{"compound": "2H-GeC", "system": "H_{i} (q = 0), simulation box of 48 atoms", "method": "HSE06@PBE", "computed largest eigenvalue gap in the neighborhood of the Fermi level [eV]": 1.730, "computed electronic gap between occupied and empty levels [eV]": 0.766, "net spin magnetization integrated over the cell [Bohr magnetons]": 1, "largest atomic spin magnetic moment [Bohr magnetons]": 0.162}
{"compound": "CuCrBr4", "space_group": "P2/m", "system": "Se_{Br} (next to 1 Cr and 2 Cu), on 1 of 16 sublattice sites", "method": "rVV10", "density of electronic states g(E) within roughly 0.4 eV on either side of the Fermi level [states/eV per atom]": 0.478, "spin polarization P close to the Fermi level [%]": 63.61, "net spin magnetization integrated over the cell [Bohr magnetons]": 11, "largest atomic spin magnetic moment [Bohr magnetons]": 2.868}
{"compound": "In6SbAs2P3", "space_group": "P31m", "system": "Pb_{In} (next to 1 As and 3 P), x_Pb = 5.56%", "method": "hybrid DFT (HSE06)", "computed largest eigenvalue gap in the neighborhood of the Fermi level [eV]": 0.319, "largest atomic spin magnetic moment [Bohr magnetons]": 0.049}
{"compound": "AgAl", "space_group": "P-6m2", "system": "with -0.8% equibiaxial strain applied parallel to (0001)", "method": "DFT-LDA", "density of electronic states g(E) within roughly 0.4 eV on either side of the Fermi level [states/eV per atom]": 0.247}